{"formula": "IrSi", "sg": "Pnma", "case": "He trapped at a vacancy of Si, He next to 6 Ir and 2 Si, including the vacancy's formation, He taken from He gas, removed Si referred to the pure element", "xc": "r2SCAN", "remark": "not checked against measurements", "solution energy (without zero-point energy) [eV]": 5.03, "solution energy (with zero-point energy) [eV]": 5.10}